an adlayer of AlCl on Mo(110), 1.12 nm² cell / optB88-vdW//rev-vdW-DF2 (remark: not checked against measurements) / mean adsorption energy per adsorbate (negative if bound) (0.9 per nm²) -2.66 eV / mean adsorption energy per adsorbate (negative if bound) (7.1 per nm²) -2.90 eV / mean adsorption energy per adsorbate (negative if bound) (8.9 per nm²) -2.90 eV / mean adsorption energy per adsorbate (negative if bound) (10.7 per nm²) -2.76 eV / mean adsorption energy per adsorbate (negative if bound) (11.6 per nm²) -2.48 eV / mean adsorption energy per adsorbate (negative if bound) (12.5 per nm²) -2.27 eV